First-principles data

B3PW91 predicts that substitutional N on the O site (site 8 of 8) in Zn4Sn3MgO8 (No. 6) (1 out of 16) has a theoretical gap between the highest occupied and lowest unoccupied levels of 1.628 eV, a cell spin magnetic moment of 1 Bohr magnetons and a highest spin moment of any atom of 0.311 Bohr magnetons.
HSE06 predicts that GaIn6P6Sb (No. 8) (remark: doubtful: the run may have ended in a false, metastable or unconverged electronic or spin state) has a theoretical gap between the highest occupied and lowest unoccupied levels of 0.155 eV.
LDA predicts that substitutional Se on the Te site (6-fold site) in sulphotsumoite (Bi3Te2S) (doped with 6.25% selenium) has a theoretical gap between the highest occupied and lowest unoccupied levels of 0.000 eV.
DSH predicts that substitutional Br on the I site in AgBa2O6I (No. 148) (1 out of 4) has a theoretical gap between the highest occupied and lowest unoccupied levels of 2.598 eV.
r²SCAN+rVV10 gives substitutional N on the O site (next to 1 V) in V2CaO5 (No. 59) (1 out of 20) (remark: not the ground state) a theoretical gap between the highest occupied and lowest unoccupied levels of 0.722 eV.
PBEsol predicts that a neutral N interstitial in HfGe2Si3N8 (R-3m) (28-atom cell) has a theoretical gap between the highest occupied and lowest unoccupied levels of 0.000 eV.
HSE06 gives stannite copper cadmium tin selenide a theoretical gap between the highest occupied and lowest unoccupied levels of 0.622 eV.
HSE06 gives substitutional Cl on the I site (site 1 of 2) in caesium chromium triiodide (No. 60) (1 out of 24) a theoretical gap between the highest occupied and lowest unoccupied levels of 1.384 eV, a cell spin magnetic moment of 32 Bohr magnetons and a highest spin moment of any atom of 3.815 Bohr magnetons.
HSE06 gives substitutional Te on the Cl site in a sheet of Sn2MnO2Cl2 (1 out of 10) (remark: not the ground state) a theoretical gap between the highest occupied and lowest unoccupied levels of 0.544 eV, a cell spin magnetic moment of 24 Bohr magnetons and a highest spin moment of any atom of 4.557 Bohr magnetons.
HSE06 predicts that substitutional Co on the Cu site in Cu2CaSiS4 (No. 121) (1 out of 8) has a theoretical gap between the highest occupied and lowest unoccupied levels of 2.058 eV, a cell spin magnetic moment of 2 Bohr magnetons and a highest spin moment of any atom of 1.853 Bohr magnetons.
HSE12s predicts that ordered Hf0.75Zr0.25S1.25Te0.75 (No. 6) has a theoretical gap between the highest occupied and lowest unoccupied levels of 0.000 eV.
DD-PBE0 gives substitutional Ga on the Ti site in pyrochlore lutetium dititanate (1 out of 8) a theoretical gap between the highest occupied and lowest unoccupied levels of 0.000 eV, a cell spin magnetic moment of 1 Bohr magnetons and a highest spin moment of any atom of 0.090 Bohr magnetons.
PBEsol gives Au substituting for Cd (site 5 of 5) in Cd5ZnSe5Te (Pmm2) (1 in 10) a theoretical gap between the highest occupied and lowest unoccupied levels of 0.000 eV.
DD-RSH-CAM predicts that substitutional Cd on the Na site in MgNa2H4Se2O10 (No. 2) (1 out of 4) has a theoretical gap between the highest occupied and lowest unoccupied levels of 4.969 eV, a cell spin magnetic moment of 1 Bohr magnetons and a highest spin moment of any atom of 0.540 Bohr magnetons.
HSE06 predicts that substitutional Sn on the Se site in sphalerite zinc monoselenide (1 out of 16) has a theoretical gap between the highest occupied and lowest unoccupied levels of 0.000 eV.
r²SCAN predicts that Sn6Rh6SbS5 (No. 1) (dopants far apart) has a theoretical gap between the highest occupied and lowest unoccupied levels of 0.000 eV.
rev-vdW-DF2 predicts that substitutional Se on the N site (site 1 of 2) in cubic trizinc dinitride (1 out of 16) has a theoretical gap between the highest occupied and lowest unoccupied levels of 0.000 eV.
r²SCAN+D3(BJ) predicts that neutral H at an interstitial site in Sn4TiSe10 (No. 164) (periodic cell with 45 atoms) has a theoretical gap between the highest occupied and lowest unoccupied levels of 0.000 eV.
HSE06 predicts that neutral interstitial Sb in MnLiSb (No. 129) (periodic cell with 24 atoms) has a theoretical gap between the highest occupied and lowest unoccupied levels of 0.000 eV and a highest spin moment of any atom of 4.335 Bohr magnetons.
PBEsol+D3(BJ) gives diarsenic tritelluride (No. 2) a theoretical gap between the highest occupied and lowest unoccupied levels of 0.091 eV.
TM gives Ni4Ti3Ge2Si2 (No. 12) a theoretical gap between the highest occupied and lowest unoccupied levels of 0.000 eV.
HSE06 predicts that substitutional Ag on the Au site in AuHfN (No. 166) (1 out of 8) has a theoretical gap between the highest occupied and lowest unoccupied levels of 0.036 eV.
TM gives substitutional Fe on the Al site in chalcopyrite silver aluminum ditelluride (doped with 25% iron) a theoretical gap between the highest occupied and lowest unoccupied levels of 0.076 eV.
HSE06 predicts that a neutral Na-site vacancy (site 1 of 2) in VNiNa2F7 (No. 74) (periodic cell with 44 atoms) (remark: not the ground state) has a theoretical gap between the highest occupied and lowest unoccupied levels of 0.275 eV, a cell spin magnetic moment of 15 Bohr magnetons and a highest spin moment of any atom of 1.793 Bohr magnetons.